Q: What does AM05 give for Mn3VCr3Ru in Pmmm (remark: doubtful)?
A: The DOS near EF (about ±0.4 eV) is 1.067 states/eV per atom, the spin polarization near the Fermi level is 37.71 % and the highest spin magnetic moment among all atomic sites is 2.316 μ_B.

Task: estimate the MACE-MPA-0 (machine-learned potential) result for the (10-10) surface of Nb2Co3Sn in P63/mmc (4.3 Å film).
Answer: E_surf 2.41 J m⁻²

Task: estimate the r²SCAN result for an Ag dopant on a Pd site (14-fold site) in Pd3Si in I-4 (Ag doping level: 4.17%).
Answer: DOS near EF (about ±0.4 eV) 0.392 states/eV per atom

Task: estimate the r²SCAN result for a Ga dopant on an Al site (3-fold site) in Ba3Al5 in P63/mmc (substituted fraction x = 1/20).
Answer: lattice constant a 6.014 Å, length of lattice vector c 14.90 Å, mean distance between the dopant and its 3 nearest neighbours 2.701 Å and relative variation of the volume per atom -0.479 %

Q: What does r2SCAN+SOC give for a neutral Ca vacancy in Ca2Ir2Al3 in C2/m (28-atom simulation cell)?
A: The DOS near EF (about ±0.4 eV) is 0.464 states/eV per atom.

Task: estimate the GGA-PBEsol result for Ti2MoCr3 in P4/mmm.
Answer: computed band gap 0.00 eV

Task: estimate the r²SCAN result for Ga7N3As4 in R3.
Answer: average electron effective mass 0.07 mₑ

Q: What does PBEsol+SOC give for MgNiN in P4/mmm?
A: The DOS near EF (about ±0.2 eV) is 0.607 states/eV per atom, the highest spin magnetic moment among all atomic sites is 0.246 μ_B and the maximum absolute m_orb over all atomic sites is 0.020 μ_B.